DFT results

formula, symmetry, theory, remark, energy of mixing from LiMgH3 and LiZnH3 in the R3c structure [meV/atom]
Li2MgZnH6, R3, vdW-DF2, doubtful: the cell and its end members may not have kept one structure, 41.81